Simulation summary

Ge(100)-p(2×2) (clean, buckled dimers), Cl atom (bonded to Ge of the surface) of the adsorbed product of the step TiCl4 → TiCl3* + Cl*, coverage 0.78 × 10¹⁴ cm⁻² by r2SCAN+rVV10 (remark: the product may have lower forms) => interatomic distance of the Cl-Ge bond (adsorbate to substrate) 2.19 Å, height z (z = 0 at the top heavy atom of the adsorbate-free surface) 1.5 Å